Simulation summary

According to DFT-PBEsol, rhombohedral Al7P5As2 (space group R3m, #160) has a bulk modulus of 82 GPa.

According to DFT (r2SCAN), hexagonal-diamond Ge (space group P63/mmc, #194) has a bulk modulus of 71 GPa. Experiment gives Ge (diamond, Fd-3m) a bulk modulus of 75 GPa (single crystal, adiabatic).